Simulation summary

| Crystal | Space group | Case | Method | min. optical phonon freq. at Γ (imag. as negative) [1/cm] |
|---|---|---|---|---|
| Na2InGaTe4 | I-42m, no. 121 | - | DFT (PBEsol) | 33.16 |
| ordered In0.8Al0.2N | Imm2, no. 44 | +2.4% uniaxial strain along [010] | GFN1-xTB (tight binding) | 62.03 |